amorphous AlOF, ligand transfer F* + AlH(CH3)2 → H* + AlF(CH3)2, which hands H to a top Al atom (originally bonded to 4 F and 2 O), 1.39 nm² cell / r2SCAN+rVV10 (remark: one site of one small amorphous model; the saddle may be that of another motion; the starting site has a lower form) / QTAIM charge of the reacting F atom in the transition state -0.92 e / QTAIM charge of the reacting H atom in the transition state -0.74 e